Simulation summary

According to DFT (r2SCAN), RhSi [P21/c] has an elastic constant C44 of 116 GPa, an elastic constant C55 of 102 GPa, an elastic constant C66 of 136 GPa, an elastic constant C15 of -5.9 GPa, an elastic constant C25 of 5.3 GPa and an elastic constant C35 of -52.9 GPa.